Q: What does r²SCAN+rVV10 give for H2O adsorbed on a full inhibitor layer of butanoic acid (bound by nPrCOOH → C4H7O* + O* + ½ H2; 4.0 per nm²) on clean W(110) surface (1.48 nm² cell)?
A: The minimum O(molecule)–W(surface) distance is 2.43 Å, the minimum H(molecule)–O(surface) distance is 1.91 Å and the net molecular charge in the adsorbed state (Bader partitioning) is 0.04 e.